Ta49Si15 [P1] by DFT (r2SCAN) → mass density 14.25 g/cm^3, energy above the convex hull of competing phases 39 meV per atom, E_coh 7.60 eV atom⁻¹, density of states at the Fermi level 0.57 per eV per atom
ordered Zr0.5Ti0.5Co [Fm-3m, cubic] by DFT (r2SCAN) → mass density 7.12 g/cm^3, energy above the convex hull of competing phases 40 meV per atom, E_coh 5.28 eV atom⁻¹, density of states at the Fermi level 0.54 per eV per atom
Sn7PbTe8 [Fm-3m, cubic] by r²SCAN+rVV10 → mass density 6.67 g/cm^3, energy above the convex hull of competing phases 2 meV per atom, E_coh 3.27 eV atom⁻¹
ZrAs3 [P21/m, monoclinic], spin-unpolarized by r²SCAN+D4 → mass density 6.47 g/cm^3, density of states at the Fermi level 0.154 per eV per atom
Be2MgN2 [P63/mmc, hexagonal] by DFT (r2SCAN) → mass density 3.04 g/cm^3, energy above the convex hull of competing phases 77 meV per atom, E_coh 4.91 eV atom⁻¹
ErCa3LiO5 [P21, monoclinic] by DFT (r2SCAN) → mass density 4.74 g/cm^3, energy above the convex hull of competing phases 33 meV per atom
Sn4TiGe3O12 [R-3, rhombohedral] by DFT (r2SCAN) → mass density 4.96 g/cm^3, energy above the convex hull of competing phases 11 meV per atom, E_coh 5.05 eV atom⁻¹
CaRb2Se2 [Ibam, orthorhombic] by r²SCAN+rVV10 → mass density 3.24 g/cm^3, energy above the convex hull of competing phases 76 meV per atom, E_coh 3.47 eV atom⁻¹
KBiS2 (potassium bismuth disulfide) [C2/c, monoclinic] by DFT-PBEsol → mass density 4.51 g/cm^3, energy above the convex hull of competing phases 65 meV per atom
CrWTa5C5 [Cm, monoclinic] by DFT (r2SCAN) → mass density 13.64 g/cm^3, energy above the convex hull of competing phases 118 meV per atom, E_coh 7.90 eV atom⁻¹, density of states at the Fermi level 0.37 per eV per atom
Sc2NSe [R-3m, rhombohedral] by DFT (r2SCAN) → mass density 4.93 g/cm^3, energy above the convex hull of competing phases 103 meV per atom, E_coh 5.75 eV atom⁻¹, density of states at the Fermi level 0.42 per eV per atom
W2Rb3O8 [C2/m, monoclinic] by DFT (r2SCAN) → mass density 5.04 g/cm^3, energy above the convex hull of competing phases 99 meV per atom, E_coh 5.33 eV atom⁻¹
wurtzite-derived cadmium germanium nitride by DFT (r2SCAN) → mass density 6.72 g/cm^3, energy above the convex hull of competing phases -10 meV per atom, E_coh 3.72 eV atom⁻¹
Pd15GdSe31Cl [P1, triclinic] by r²SCAN+rVV10 → mass density 6.58 g/cm^3, energy above the convex hull of competing phases 59 meV per atom, E_coh 3.65 eV atom⁻¹
OsSc2Si2 [Pbam, orthorhombic], spin-unpolarized by DFT (r2SCAN) → mass density 6.75 g/cm^3, E_coh 5.97 eV atom⁻¹, density of states at the Fermi level 0.394 per eV per atom
AlTa2C [P-3m1, trigonal] by DFT (r2SCAN) → mass density 11.46 g/cm^3, energy above the convex hull of competing phases 114 meV per atom, E_coh 7.26 eV atom⁻¹, density of states at the Fermi level 0.31 per eV per atom; vs measured: AlTa2C (P63/mmc): density = 11.46 g/cm³
In17GdSiSe8S9 [R3m, rhombohedral] by r²SCAN+rVV10 → mass density 4.53 g/cm^3, energy above the convex hull of competing phases 206 meV per atom, E_coh 3.42 eV atom⁻¹
Al7PtF24 [P-1, triclinic] by r²SCAN0 → mass density 3.80 g/cm^3, energy above the convex hull of competing phases 41 meV per atom
Zn2TlCl5 [Fd-3m, cubic] by r²SCAN+rVV10 → mass density 3.90 g/cm^3, energy above the convex hull of competing phases 4 meV per atom, E_coh 2.89 eV atom⁻¹
TaInN2 [Pna21, orthorhombic] by DFT (r2SCAN) → mass density 6.35 g/cm^3, energy above the convex hull of competing phases 234 meV per atom, E_coh 5.59 eV atom⁻¹
Hg3Ni2Ti [Fd-3m, cubic] by DFT (r2SCAN) → mass density 12.89 g/cm^3, energy above the convex hull of competing phases 152 meV per atom, E_coh 2.64 eV atom⁻¹, density of states at the Fermi level 0.41 per eV per atom
Heusler SnPd2Sc by DFT (r2SCAN) → mass density 8.93 g/cm^3, energy above the convex hull of competing phases -36 meV per atom, E_coh 4.74 eV atom⁻¹, density of states at the Fermi level 0.42 per eV per atom
TiZnCu2O4 [P2/m, monoclinic] by DFT (r2SCAN) → mass density 5.52 g/cm^3, energy above the convex hull of competing phases 51 meV per atom, E_coh 4.97 eV atom⁻¹
Al2In4S9 [P21, monoclinic] by r²SCAN+rVV10 → mass density 3.69 g/cm^3, energy above the convex hull of competing phases 19 meV per atom, E_coh 3.97 eV atom⁻¹
AuLaO2 [R-3m, rhombohedral] by DFT (r2SCAN) → mass density 7.88 g/cm^3, E_coh 5.61 eV atom⁻¹
CuMg(OH)4 [P-1] by r²SCAN+U+rVV10 → mass density 3.31 g/cm^3, energy above the convex hull of competing phases 20 meV per atom
W2NbCuSe6 [P63/mcm, hexagonal] by r²SCAN+rVV10 → mass density 8.60 g/cm^3, energy above the convex hull of competing phases 66 meV per atom, E_coh 5.00 eV atom⁻¹
Y2Po2O7 [Fd-3m, cubic] by DFT (r2SCAN) → mass density 7.36 g/cm^3, energy above the convex hull of competing phases 101 meV per atom, E_coh 5.22 eV atom⁻¹
ordered GaAs0.875P0.125 [F-43m, cubic] by DFT (r2SCAN) → mass density 5.15 g/cm^3, energy above the convex hull of competing phases 3 meV per atom, E_coh 3.35 eV atom⁻¹
Mo2Zr9Ba12O36 [Cmmm, orthorhombic] by DFT (r2SCAN) → mass density 6.10 g/cm^3, energy above the convex hull of competing phases 37 meV per atom, E_coh 6.58 eV atom⁻¹
Cs7O2Te [I4/mmm, tetragonal] by r²SCAN+rVV10 → mass density 3.62 g/cm^3, energy above the convex hull of competing phases 50 meV per atom, E_coh 2.45 eV atom⁻¹, density of states at the Fermi level 0.15 per eV per atom
Ni12Zn6GdKO32 [Cm, monoclinic] by r²SCAN+U → mass density 5.66 g/cm^3, energy above the convex hull of competing phases 132 meV per atom